r2SCAN ΔSCF on r2SCAN+rVV10 geometries gives an O atom (bonded to 2 H, and to 2 Hf of the surface; donating an H bond to O) of intact adsorbed H2O on bare monoclinic HfO2(001) (coverage 0.95 per nm²) (remark: its lab check passed, but had no case like this; the surface is metastable, as it has a lower form; at best metastable, as a reacted form is lower) a core-level O 1s binding energy (from the vacuum level of the adsorbate-free surface, calibrated to one measured line) of 539.93 eV, a core-level O 1s binding-energy shift (relative to the substrate's own line) of 3.88 eV, an initial-state part of the O 1s shift (relative to the substrate's own line) of 2.26 eV and a final-state (screening) part of the O 1s shift (relative to the substrate's own line) of 1.62 eV.